DFT results

gas-phase dissociative ionization e⁻ + CuCl(SMe2) → CuCl⁺ + Me2S + 2 e⁻
functional: PBE0-D3(BJ)//ωB97X-D3(BJ)
remark: not checked against measurements
thermochemical threshold at 0 K: 11.76 eV